We ran RPBE on Co3 Ga16 Y4(001) in P4/mmm and found that its O adsorption energy (RPBE) is -0.91 eV, its RPBE-calculated adsorption energy E_ads for CO is -1.85 eV and its O adsorption energy minus CO adsorption energy (RPBE) is 0.95 eV.
When Cu2 Zn1 Zr1(100) in Fm3̄m is calculated with r²SCAN, the surface energy is 2.03 J m⁻².